With ωB97M-V//ωB97X-D3(BJ), we obtain for the gas-phase dissociative electron attachment e⁻ + HfH(vinyl)3 → HfH(vinyl)2 + C2H3⁻ (remark: not checked against measurements) a 0 K thermochemical threshold energy of 3.08 eV.

Calculations on the gas-phase dissociative electron attachment e⁻ + TaF5(PMe3) → TaF4(PMe3)⁻ (as loosely held pieces) + F with B2GP-PLYP-D3(BJ)//ωB97X-D3(BJ) (remark: not checked against measurements) yield a 0 K thermochemical threshold energy of 5.20 eV.

Calculations on the gas-phase dissociative ionization e⁻ + Ta(NMe2)3 → Ta(NMe2)2⁺ + NMe2 + 2 e⁻ with ωB97M-V//ωB97X-D3(BJ) (remark: not checked against measurements; a ground state's spin is unsure; spin-contaminated) yield a 0 K thermochemical threshold energy of 9.45 eV.

With CCSD(T)//ωB97X-D3(BJ), we obtain for the gas-phase dissociative electron attachment e⁻ + Si(OH)2(OEt) → Si(OH)2 + OEt⁻ (remark: not checked against measurements) a 0 K thermochemical threshold energy of 1.20 eV.

With ωB97M-V//ωB97X-D3(BJ), we obtain for the gas-phase dissociative electron attachment e⁻ + GaCl2Br → GaCl2⁻ + Br (remark: not checked against measurements) a 0 K thermochemical threshold energy of 0.35 eV.

With PBE0-D3(BJ)//ωB97X-D3(BJ), we obtain for the gas-phase electron-impact dissociative ionization e + AsHCl2 → AsCl2⁺ + H + 2e (remark: not checked against measurements) a 0 K thermochemical threshold energy of 11.32 eV.

With B2GP-PLYP-D3(BJ)//ωB97X-D3(BJ), we obtain for the gas-phase dissociative ionization e⁻ + Se(NMe2)2 → Se(NMe2) + NMe2⁺ + 2 e⁻ (remark: not checked against measurements; a ground state's spin is unsure; the ion is taken intact, though it has a lower isomer) a 0 K thermochemical threshold energy of 10.58 eV.

Calculations on the gas-phase ion-pair dissociation e⁻ + MoI5 → MoI4⁺ + I⁻ + e⁻ with B2GP-PLYP-D3(BJ)//ωB97X-D3(BJ) (remark: not checked against measurements) yield a 0 K thermochemical threshold energy of 5.70 eV.

Calculations on the gas-phase dissociative electron attachment e⁻ + Ga(OMe) → Ga + OCH3⁻ with r2SCAN-D4//ωB97X-D3(BJ) (remark: not checked against measurements) yield a 0 K thermochemical threshold energy of 2.56 eV.

Calculations on the gas-phase DEA reaction SbFBr2 + e⁻ → SbFBr + Br⁻ with PBE0-D3(BJ)//ωB97X-D3(BJ) (remark: not checked against measurements) yield a 0 K thermochemical threshold energy of -0.35 eV.

Calculations on the gas-phase dissociative electron attachment e⁻ + PhNHMe → C7H8N (SMILES C[N]c1ccccc1) + H⁻ (parent molecule: N-methylaniline) with B2GP-PLYP-D3(BJ)//ωB97X-D3(BJ) (remark: not checked against measurements; spin-contaminated) yield a 0 K thermochemical threshold energy of 3.35 eV.

With B2GP-PLYP-D3(BJ)//ωB97X-D3(BJ), we obtain for the gas-phase dissociative electron attachment e⁻ + Si(OH)2(OMe)2 → Si(OH)(OMe)2⁻ + OH (remark: not checked against measurements) a 0 K thermochemical threshold energy of 4.53 eV.

With ωB97M-V//ωB97X-D3(BJ), we obtain for the VH2 + O⁺ + 2e⁻ channel in the electron ionization of gas-phase V(O)H2 (remark: not checked against measurements; unsure, as CCSD(T) disagrees) a 0 K thermochemical threshold energy of 19.77 eV.

Calculations on the polar dissociation of an isolated Fe(CO)3(N2) molecule to Fe(CO)3⁻ and N2⁺ by electron impact with B2GP-PLYP-D3(BJ)//ωB97X-D3(BJ) (remark: not checked against measurements; spin-contaminated; a ground state's spin is unsure) yield a 0 K thermochemical threshold energy of 14.44 eV.

Calculations on the gas-phase ion-pair formation e⁻ + SnMe2Et → SnMe2⁻ + C2H5⁺ + e⁻ with r2SCAN-D4//ωB97X-D3(BJ) (remark: not checked against measurements) yield a 0 K thermochemical threshold energy of 8.81 eV.

With CCSD(T)//ωB97X-D3(BJ), we obtain for the gas-phase dissociative electron attachment e⁻ + GaMe2(OiPr) → GaMe2⁻ + OiPr (remark: not checked against measurements) a 0 K thermochemical threshold energy of 3.27 eV.

Calculations on the gas-phase dissociative ionization e⁻ + Rh(acac)(C2H4)2 → Rh(C2H4)2 + acac⁺ (rearranged) + 2 e⁻ (acac: acetylacetonato) with ωB97M-V//ωB97X-D3(BJ) (remark: not checked against measurements) yield a 0 K thermochemical threshold energy of 11.91 eV.

Calculations on the gas-phase DEA reaction RhI3 + e⁻ → RhI2 + I⁻ with CCSD(T)//ωB97X-D3(BJ) (remark: not checked against measurements; some of this molecule's thresholds have a large triples correction; a ground state's spin is unsure) yield a 0 K thermochemical threshold energy of -1.19 eV.

Calculations on the gas-phase dissociative electron attachment e⁻ + SnMe2(OH)2 → SnMe(OH)2 + CH3⁻ with PBE0-D3(BJ)//ωB97X-D3(BJ) (remark: not checked against measurements) yield a 0 K thermochemical threshold energy of 2.87 eV.

With CCSD(T)//ωB97X-D3(BJ), we obtain for the gas-phase dissociative electron attachment e⁻ + AlMe2(OiPr) → AlMe2 + OiPr⁻ (remark: not checked against measurements) a 0 K thermochemical threshold energy of 3.36 eV.

With CCSD(T)//ωB97X-D3(BJ), we obtain for the S(OH)2 + O⁺ + 2e⁻ channel in the electron ionization of gas-phase SO(OH)2 (parent molecule: sulfurous acid) (remark: not checked against measurements) a 0 K thermochemical threshold energy of 18.40 eV.

With B2GP-PLYP-D3(BJ)//ωB97X-D3(BJ), we obtain for the gas-phase dissociative electron attachment e⁻ + Ge2H6 → GeH2(GeH3)⁻ + H (remark: not checked against measurements) a 0 K thermochemical threshold energy of 1.43 eV.

Calculations on the gas-phase ion-pair formation e⁻ + InH2(OEt) → InH(OEt)⁺ + H⁻ + e⁻ with PBE0-D3(BJ)//ωB97X-D3(BJ) (remark: not checked against measurements) yield a 0 K thermochemical threshold energy of 9.01 eV.

Calculations on the gas-phase dissociative ionization e⁻ + SiCl2(thf) → SiCl(thf)⁺ + Cl + 2 e⁻ (thf: tetrahydrofuran) with PBE0-D3(BJ)//ωB97X-D3(BJ) (remark: not checked against measurements) yield a 0 K thermochemical threshold energy of 10.08 eV.